First-principles data

With DFT (r2SCAN), we obtain for MnSc8In22TcS48 in R3 a density of 4.35 g/cm^3 and a cohesive energy of 4.03 eV/atom.
Calculations on CdCaRb₂F₆ in P4/mcc, No. 124 with DFT (r2SCAN) yield a V/N of 17.3 Å^3/atom.
With DFT (r2SCAN), we obtain for the Al₃La₅Ge₃O₁₈ (101̄) surface in P1̄, No. 2 a surface energy σ of 1.27 J/m².
Calculations on GaBe₂PN₄ in Pmn2₁, No. 31 with hybrid DFT (HSE06) yield a theoretical direct band gap of 6.38 eV.
Calculations on CuAl2O4H in R-3m with r²SCAN+U yield a shear elastic modulus of 85 GPa and a Young's modulus of 222 GPa.
Calculations on the SnTiF₈ (010) surface in Cmmm, No. 65 with r²SCAN+rVV10 yield an ionization potential (semilocal DFT) of 11.08 eV and a depth of the conduction band minimum below the vacuum level in semilocal DFT of 6.90 eV.
Calculations on the (0001) surface of Zr8Rh4B19 in P-3m1 with DFT (r2SCAN) yield a surface energy σ of 1.93 J/m².
With hybrid DFT (HSE06), we obtain for Mo₁₂Mg₇Rb₂O₃₂ in P3m1, No. 156 a theoretical band-gap energy of 0.00 eV.